First-principles data

## CaGa4P4S (R3m)
PET-MAD-S 1.6 (machine-learned potential) results
cell volume per atom: 22.0 Å³ per atom